DFT results

Hf2Ni3CuAl2 (P3m1); r2SCAN+rVV10; density of states within about 0.4 eV of the Fermi level: 0.463 states/eV per atom
NiAg7Au4In4 (P-43m); hybrid DFT (HSE06); density of states within about 0.4 eV of the Fermi level: 0.262 states/eV per atom
Ta2GaC MAX phase, point defect Bi_Ga, 1-in-8 replacement; BEEF-vdW; density of states within about 0.4 eV of the Fermi level: 0.401 states/eV per atom
Sr5Ga2Sn (Fmmm), point defect V_Sn[0], 32-site supercell; r2SCAN-L; density of states within about 0.4 eV of the Fermi level: 0.870 states/eV per atom